Computed values

[PBEsol ΔSCF on r²SCAN+rVV10 geometries] Si3N4(0001) (β phase, OH: 6.0 nm⁻², NH: 6.0 nm⁻²), Ta atom (in C10H31N5Ta, which has no bond to the surface; bonded to 5 N) of reacted Ta(NMe2)5 (turned into C10H31N5Ta (with H from the slab, with no bond to the surface)), coverage 0.67 per nm² (remark: its lab check passed, but had no case like this; the surface is metastable, as it has a lower form; its calibration, in a metal, may not carry over; other products may be lower; less sure for a transition metal in a compound): Ta 4f7/2 binding energy (referenced to the vacuum level of the adsorbate-free surface, calibrated to one measured line) = 30.44 eV
[rev-vdW-DF2] adsorbate-free anatase TiO2(101), ordered monolayer of the carboxylic acid C7H5F9O2 (R-COOH → RCOO* + H*, R = 1H,1H,2H,2H-perfluorohexyl, H* on a surface anion) (remark: not checked against measurements; a small difference, which magnifies errors): reaction energy ΔEr per molecule inserted into the monolayer (from 2.07 to 2.58 molecules/nm², negative if downhill) = -1.9 eV, reaction energy ΔEr per molecule inserted into the monolayer (from 2.58 to 3.45 molecules/nm², negative if downhill) = -1.3 eV
[r²SCAN] SiC (space group P63mc, No. 186), B_i at a pure-edge threading dislocation with b = 1/3⟨11-20⟩, 4H polytype, Burgers vector 1/3⟨11-20⟩, line along [0001], glide plane (1-100), lowest core structure found, one defect per 10.1 Å of line (remark: this method missed its lab check in Si; may not be converged with the cell's size; a better reconstructed core would probably bind less): binding energy to the dislocation (positive = attractive) for a mid-gap Fermi level, charge state 0 at the core and +1 in the bulk = 8.89 eV, segregation energy to the dislocation for charge state +1, sign chosen so that positive means attraction = 8.53 eV, segregation energy to the dislocation for charge state 0, sign chosen so that positive means attraction = 10.08 eV, segregation energy to the dislocation for charge state -1, sign chosen so that positive means attraction = 10.57 eV
[r²SCAN+rVV10] Hf0.75Zr0.25O2:Ba (Pca2₁, 6.25% cation-site substitution, 3.12% of O sites vacant for charge balance), stress-free, one quasi-random Hf23Zr7Ba2O62 cell (remark: not checked against measurements): average ion-clamped dielectric constant ε∞ = 4.75
[DD-r²SCAN] monoclinic HfO2, Li_i–Sn_Hf pair, net spin 0 μB at charge +1 and 1 μB at charge 0 (remark: one charge is never the lowest (negative U); the host also self-traps holes; such values missed their lab check): photon energy of vertical emission on hole capture at charge 0, if radiative = 3.62 eV
[LC-ωPBE] In DB (neighbors: 2 As, 1 O) near the HfO2/InAs(001) interface (In-terminated InAs), 0.3 Å into the InAs from interface 1, the upper cation-terminated (001) face of InAs against HfO2, total charge 0, reaction: In• + HCl → In-Cl + H (remark: one path at one site in one model; an end point may not be fully relaxed; not checked against measurements): ΔE(∞), reactants and products each at infinite separation = 0.85 eV
[r²SCAN] interstitial O near the interface of amorphous Al2O3 on amorphous In3GaZn2O8, 6.2 Å into the amorphous In3GaZn2O8 from interface 2, bonded to 1 In + 2 O at charge +2, bonded to 2 In + 1 Zn at charge -2 (remark: one site in one model; shallow levels aren't counted; the defect moves or rebonds away from this site; its depth differs with its charge): lowest-formation-energy charge state with the Fermi level at the valence band edge of amorphous In3GaZn2O8 = 1 e, stable charge q with the Fermi energy at the amorphous In3GaZn2O8 conduction-band edge = -2 e
[r²SCAN] MgZnO2 (space group Pmc21), Sb on Zn's site, an ordered alloy: dNN(Sb–O) at q = +3 = 1.92 Å, Sb displacement from the ideal lattice site, charge state +3 = 0.28 Å
[DD-r²SCAN] MgO, Ti_Mg–F_O pair, in its lowest form at each charge (remark: the supercell may bias an open shell's anisotropy; not checked against measurements): dΔE_f/dε for (001) in-plane biaxial strain (positive in tension), q = +1, εF = 0 at the VBM = -88 meV/%, first derivative of the defect formation energy with respect to tensile strain, [110] uniaxial stress, q = +1, Fermi level pinned at the top of the valence band = -41 meV/%
[LAK on r²SCAN geometries] amorphous InGaZnO4 (a-InGaZnO4), O atom (neighbours Ga at 1.81 Å (which has 4 O), In at 2.17 Å (5 O), In at 2.21 Å (6 O); 3.6 Å from the defect) at an O vacancy with one H 4.1 Å away (charge 0; as H on metal; the missing O was bonded to 2 In, 1 Ga and 1 Zn; the metals nearest to the vacant site are In at 1.9 Å, In at 2.1 Å, Zn at 2.2 Å, Ga at 3.3 Å and Ga at 3.4 Å) (remark: not checked against measurements; a learned potential made the glass; it may ionize in a larger cell; this form is never the stable one in HSE06): ¹⁷O isotropic hyperfine coupling constant = -63.1 MHz, smallest-magnitude ¹⁷O A-tensor principal component = -52.4 MHz, intermediate-magnitude principal value of the ¹⁷O hyperfine tensor = -52.8 MHz, ¹⁷O hyperfine tensor eigenvalue of greatest magnitude = -83.9 MHz
[HISS] interstitial O near the interface of Hf0.5Zr0.5O2/SiO2 on Si(001), 0.1 Å into the Si from interface 4, the lower (001) face of Si against SiO2, bonded to 2 Si at charge 0, bonded to 2 Si at charge -2, Fermi level at the VBM of Si, against O2 molecules (remark: one site in one model; the defect moves or rebonds away from this site; not checked against measurements): defect formation energy in charge state 0 = -4.51 eV
[binary-encounter-Bethe (BEB) theory on G0W0 levels//ωB97X-D3(BJ)] gaseous InCl3(OH2), name: aquatrichloroindium (remark: this method missed its lab check): maximum of the total ionization cross section σ_ion(E) for electron collisions = 16.4 Å²
[LC-ωPBE-D3(BJ)/SMD//B3LYP-D4 with no outer waters] substitution of C2H3O2⁻ for H2O in aqueous [V(H2O)6]³⁺ to form [V(C2H4O2)(OH)(H2O)4]²⁺, ligand, in any protonation state: acetate (remark: the same calculation in ωB97M-V/SMD missed its lab check; the method's mean absolute error on like measurements is 10.4 log units): log10 of the complex formation constant at 25 °C = 15.0
[r²SCAN+rVV10] bare Si(100), with buckled dimers (p(2×2)), reaction Zr(NEtMe)4 → Zr(NEtMe)3* + NEtMe* (dissociative adsorption), 1.18 nm² cell: change in the cell's outward dipole with the products adsorbed, from the surface before the step = 0.86 e Å
[r²SCAN on HSE06 geometries] sapphire (Al2O3), H_i–Ga_Al pair, charge 0, spin 1/2, about C3 symmetry, nucleus: Al with 6 O at 1.85 to 1.99 Å, 2.79 Å from the atom with the most spin, mean of 6 alike (remark: this charge is never the stable one; the isotropic part lacks core polarization): ²⁷Al isotropic hyperfine coupling constant = -2.96 MHz, ²⁷Al dipolar hyperfine coupling b (A∥ = a_iso + 2b) = 0.65 MHz
[harmonic transition-state theory on r²SCAN+rVV10//rev-vdW-DF2] decomposition of surface-bound SiH2I2 to surface-bound SiH2I and I on Si-terminated IrSi(011) (b < a < c) bearing an Cl precoverage of 8.9 per nm², 1.57 nm² cell (remark: the same calculation in rev-vdW-DF2 missed its lab check on clean surfaces' barriers; DFT didn't follow the whole path): log₁₀(k_−1/s⁻¹), reverse step, per site with θ = 1 for each reacting adsorbate, T = 300 °C = -5.2
[HSE06 on r²SCAN geometries] amorphous In-Ga-Zn-O (In:Ga:Zn = 2:1:2), O atom (bonded to 1 In, 1 Ga and 2 Zn; 2.95 Å from the defect) at an O vacancy holding one H (charge -1; as H on metal; the missing O was bonded to 2 In and 1 Ga; nearest metals Ga at 1.6 Å, In at 1.6 Å, In at 2.8 Å, Ga at 3.2 Å and Zn at 3.5 Å) (remark: such values missed their lab check; a learned potential made the glass; it may ionize in a larger cell; metals trap two of the electrons, and in HSE06 such forms are almost never as stable as charge +1): C_Q (e²qQ/h) of ¹⁷O = 3.70 MHz
[r²SCAN+rVV10] isolated Ti adatom on Mo(110) under 1.5% biaxial compressive strain (remark: not checked against measurements): lowest-barrier direction's hop activation energy = 0.364 eV
[r²SCAN+rVV10] Al0.67Sc0.33N:Ca,Ti (4.17 and 4.17 cat%, respectively), layered hexagonal structure with the layers fixed flat, stress-free, one quasi-random Al28Sc16Ti2Ca2N48 cell: effective coordination number of calcium = 4.9, mean Ca bond length = 2.260 Å, effective coordination number of nitrogen = 4.5, mean N bond length = 2.028 Å
[HSE06 at r²SCAN's lattice] alpha-quartz GeO2, P_Ge–Al_Ge pair, charge 0, C1 symmetry: average distance between the defect P atom and 4 neighboring O atoms = 1.536 Å, average distance between the defect Al atom and 3 neighboring O atoms = 1.728 Å
[ωB97M-V//ωB97X-D3(BJ)] gas-phase ligand exchange Rh(hfac)(CO)2 + BH3 → RhH(CO)2 + BH2OC(CF3)(CHC(CF3)(O)), hfac: hexafluoroacetylacetonate: κ_Eckart (highest TS, 100 °C) = 1, κ_Eckart (highest TS, 200 °C) = 1, κ_Eckart (highest TS, 300 °C) = 1, κ_Eckart (highest TS, 400 °C) = 1
[GGA-PBEsol] amorphous SiO2 with 4.1 OH per nm², band of the bend of CH bonded to two C and Hf (mixed with the C-C stretch of CH bonded to two C and Hf; the 4th highest in wavenumber of 6 such; 2 modes per cell) at the reacting site after the step O-H* + (O)2Hf(C5H5)(NMe2)* → (O)3Hf(C5H5)* + HNMe2 (earlier: HfCp(NMe2)3 binds at O-H and loses NMe2 as HNMe2, then the grafted group loses NMe2 as HNMe2 to another O-H), 1.5 nm² cell (remark: not checked against measurements; one small patch, and a learned potential made the glass; the product may have lower forms; rough, from few k-points): per-cell infrared absorption intensity summed over x and y in the surface plane = 54 km/mol
[r²SCAN on r²SCAN+rVV10 geometries] bare AlN(10-10) surface, C atom (bonded to O and W, and to N of the surface; C-O 1.33 Å, C-W 2.22 Å, C-surface N 1.35 Å) of intact adsorbed W(CO)6, coverage 1.08 per nm² (remark: at best metastable, as a reacted form is lower; a bond of the surface opens; less sure, as electrons probably drifted into a level that the hole pulls down): q_Bader(C) with the core hole (hole charge included) = 0.04 e, ΔN_Bader of the adsorbate (core-hole state minus ground state, overestimates charge transfer) = 0.93
[r²SCAN+rVV10] clean (111) facet of bixbyite-structured In2O3, surface O atom (bonded to O and 2 In; 1.2 Å below the adsorbate-free surface's top heavy atom) beside reacted F2 (split into 2 × F (on In)), coverage 0.56 per nm² (remark: other products may be lower): O–O bond length = 1.51 Å, O-In bond length (min) = 2.19 Å, O-In bond length (max) = 2.20 Å
[r²SCAN] InP, S_P–Cd_In pair, charge 0 (remark: such values missed their lab check, which had only other elements; one k-point can split like atoms by about 0.3 eV): initial-state P 2p BE shift vs. the perfect crystal (avg. of 3 atoms, 3.2 Å from defect center) = -0.26 eV, initial-state In 3d BE shift vs. the perfect crystal (avg. of 3 atoms, 3.3 Å from defect center) = 0.38 eV, initial-state P 2p BE shift vs. the perfect crystal (avg. of 2 atoms, 4.4 Å from defect center) = 0.07 eV, initial-state In 3d BE shift vs. the perfect crystal (avg. of 3 atoms, 5.2 Å from defect center) = -0.10 eV, initial-state P 2p BE shift vs. the perfect crystal (avg. of 3 atoms, 5.3 Å from defect center) = 0.09 eV
[r²SCAN] AlAs, V_As–C_As pair, charge +2, Cs symmetry, local vibrational mode: the 2nd highest of 8 (remark: the structure may be metastable in r2SCAN): change in harmonic wavenumber when the defect's carbon-12 atom is replaced by carbon-13 = -20.0 cm^-1
[PBEsol on HSE06 geometries] GaN, Cd_Ga–B_Ga pair, charge 0, spin 1/2, about C1 symmetry, nucleus: N with 1 B at 1.65 Å and 3 Ga at 2.00 to 2.01 Å, 2.51 Å from the atom with the most spin: ¹⁴N isotropic hyperfine coupling constant = 8.21 MHz, ¹⁴N dipolar HFCC A_dip (A∥ = A_iso + 2A_dip) = 3.39 MHz, ¹⁴N NQCC = 0.84 MHz, Voronoi spin population of the atom = 0.065 electrons
[B3LYP-D4/C-PCM] intermediate 2 of the aqueous AlCl2(H2O)-PH2 + H3PO4 reaction (Al-P bond breaking, cluster model of AlP), 3 further explicit waters, etchant at 1 mol/L, a path on which the metal first binds the new group; at this point: with the bond whole and a new group other than water on the metal: aluminum–phosphorus separation along the bond to the leaving group = 2.540 Å
[r²SCAN-D4//ωB97X-D3(BJ)] reaction of Ta(OH)3I2 with H2O to form Ta(OH)4I and HI in the gas phase (remark: the same calculation in ωB97M-V missed its lab check on activation energies): H(TS) − ΣH(isolated starting reactants) at 298 K for step 1 of 2 on the singlet path = -27.2 kJ/mol
[LAK on r²SCAN geometries] amorphous indium zinc oxide with an atomic In:Zn ratio of 1:3, Zn atom (bonded to 4 O; 3.70 Å from the defect) at an O vacancy (charge 0; the missing O was bonded to 1 In and 3 Zn; nearest metals Zn at 1.8 Å, Zn at 1.9 Å, In at 2.2 Å, Zn at 2.8 Å and Zn at 3.4 Å) (remark: such values missed their lab check; a learned potential made the glass): ⁶⁷Zn NMR quadrupolar coupling parameter C_Q = 22.8 MHz
[transition-state theory with Eckart tunneling on PW6B95-D3(BJ)//ωB97X-D3(BJ)] the gas-phase abstraction Ru(acac)2(CO)2 + CH3 → Ru(CH3C(O)CHC(CH2)O)(acac)(CO)2 + CH4, acac: acetylacetonate (remark: not checked against measurements): log₁₀ of the second-order rate constant (cm³ molecule⁻¹ s⁻¹) in the infinite-pressure limit at 100 °C = -16.7, log₁₀ of the second-order rate constant (cm³ molecule⁻¹ s⁻¹) in the infinite-pressure limit at 200 °C = -16.1, log₁₀ of the second-order rate constant (cm³ molecule⁻¹ s⁻¹) in the infinite-pressure limit at 300 °C = -15.7, log₁₀ of the second-order rate constant (cm³ molecule⁻¹ s⁻¹) in the infinite-pressure limit at 400 °C = -15.3
[DD-r²SCAN] 2H-MoS2, N_S, net spin 1 μB at charge 0 and 0 μB at charge -1 (remark: such values missed their lab check): spectral width of the emission at T = 0 K (e⁻ capture, initial q = 0) = 0.06 eV, emission bandwidth at 0 K for hole capture by a center of charge -1 = 0.06 eV